DFT results

r2SCAN gives Sr5Si2N6 in C2/c, monoclinic (at T = 600 K) a median mean free path (MFP) of heat-conducting phonons of 1.7 nm, a median heat-carrier speed of 1.8 km s⁻¹ and a thermal-conductivity-weighted median phonon lifetime of 1.2 ps. r²SCAN+rVV10 gives monoclinic MnSb2S4 (at T = 300 K) a median mean free path (MFP) of heat-conducting phonons of 17 nm, a median heat-carrier speed of 1.9 km s⁻¹ and a thermal-conductivity-weighted median phonon lifetime of 8.3 ps. r2SCAN gives MoNi4 in I4/m, tetragonal (at T = 600 K) a median mean free path (MFP) of heat-conducting phonons of 7.0 nm, a median heat-carrier speed of 2.6 km s⁻¹ and a thermal-conductivity-weighted median phonon lifetime of 3.0 ps. r²SCAN+U predicts that NiHfF6 in R-3 (at 600 K) has a median mean free path (MFP) of heat-conducting phonons of 5.8 nm, a median heat-carrier speed of 2.4 km s⁻¹ and a thermal-conductivity-weighted median phonon lifetime of 2.4 ps. r²SCAN+rVV10 predicts that Ba4Bi2O in I4mm, tetragonal (at T = 300 K) has a median mean free path (MFP) of heat-conducting phonons of 15 nm, a median heat-carrier speed of 1.5 km s⁻¹ and a thermal-conductivity-weighted median phonon lifetime of 10 ps. r²SCAN+U predicts that Ni5O8 in R-3m, rhombohedral (at T = 300 K) has a median mean free path (MFP) of heat-conducting phonons of 79 nm, a median heat-carrier speed of 4.1 km s⁻¹ and a thermal-conductivity-weighted median phonon lifetime of 18 ps. r²SCAN+U gives SrBiMnFeO6 in R3, rhombohedral (at T = 300 K) a median mean free path (MFP) of heat-conducting phonons of 49 nm, a median heat-carrier speed of 3.1 km s⁻¹ and a thermal-conductivity-weighted median phonon lifetime of 12 ps. r²SCAN+rVV10 predicts that CrGeSe3 in R-3, rhombohedral (at T = 300 K) has a median mean free path (MFP) of heat-conducting phonons of 130 nm, a median heat-carrier speed of 2.6 km s⁻¹ and a thermal-conductivity-weighted median phonon lifetime of 40 ps.